Simulation summary

| formula | case | theory | remark | result |
|---|---|---|---|---|
| InP | hydrogen interstitial defect next to phosphorus-site nitrogen (Hᵢ–N_P), charge 0, spin 1/2, about C3v symmetry, nucleus: P with 4 In at 2.56 to 2.59 Å, 4.92 Å from the atom with the most spin, mean of 6 alike | DFT-HSE06 | - | net spin on the atom (in its Voronoi cell) 0.006 electrons; net p spin on the atom (in its PAW sphere) 0.002 electrons |
| bare monoclinic-phase HfO₂ (001) substrate | N atom (bonded to 3 Si) of intact adsorbed trisilylamine, θ = 0.95 nm⁻² | HSE06 ΔSCF on r2SCAN+rVV10 geometries | its lab check passed, but had no case like this; the surface is metastable, as it has a lower form; at best metastable, as a reacted form is lower; a bond of the surface opens | core-level N 1s binding energy (from the vacuum level of the adsorbate-free surface, calibrated to one measured line) 403.36 eV |